First-principles data

face-centered cubic Rh(111) surface, 15.3-Å-thick slab / PBE / surface energy 2.0 J/m²
NbSiAs(100) surface (P4/nmm), 5.2-Å-thick slab / PBEsol / surface energy 2.2 J/m²
ordered Sc0.5In0.5N(110) surface (P4/mmm), 9.1-Å-thick slab / PBEsol / surface energy 1.0 J/m²
ordered Mg0.75Zn0.25O(110) surface (P4/mmm), 6.3-Å-thick slab / rigid-ion Morse (force field) / surface energy 1.1 J/m²
wurtzite AlN(10-10) surface (P6_3mc), 10.8-Å-thick slab / LDA / surface energy 2.5 J/m²
In2AlSb2As (Imm2), (010) surface, 6.6 Å film / PBE (remark: doubtful: it includes the strain energy of another functional's geometry) / surface energy 0.4 J/m²
Mg-Li-Bi compound MgLiBi (F-43m), (110) surface, 11.6-Å-thick slab / rSCAN (remark: doubtful: it includes the strain energy of another functional's geometry) / surface energy -0.1 J/m²
stishovite (SiO2) (P4_2/mnm), (110) surface, 5.9-Å-thick slab / PET-MAD-S 1.6 (machine-learned potential) / surface energy 1.1 J/m² [observed: SiO2 (phase not stated): mean surface energy = 0.3 J/m²]
vanadium carbide (V2C) (P-3m1), (10-10) surface, 7.5-Å-thick slab / PET-OMat-S (machine-learned potential) / surface energy 3.2 J/m²
ordered Sc0.5Al0.5N(11-20) surface (R3m), 9.8-Å-thick slab / r²SCAN / surface energy 1.5 J/m²
Pb2SeTe (C2/m), (100) surface, 14.5 Å film / PBEsol / surface energy 0.4 J/m²
fcc Cu(111) surface, 12.4-Å-thick slab / r²SCAN (remark: doubtful: it includes the strain energy of another functional's geometry) / surface energy 1.5 J/m² [observed: Cu (Fm-3m): mean surface energy = 1.78 J/m²]
HCdOCl(11-20) surface (P6_3mc), 7.3-Å-thick slab / r2SCAN+rVV10 (remark: doubtful: it includes the strain energy of another functional's geometry) / surface energy 0.6 J/m²
LaBC (I4mm), (100) surface, 6.0 Å film / LDA+SOC / surface energy 1.4 J/m²
FeNiGeSi (P21), (100) surface, 13.6 Å film / PBE (remark: doubtful) / surface energy 1.2 J/m²
potassium copper sulfide (KCu3S2) (C2/m), (100) surface, 13.2-Å-thick slab / PBE+D3 (remark: doubtful: it includes the strain energy of another functional's geometry) / surface energy 0.8 J/m²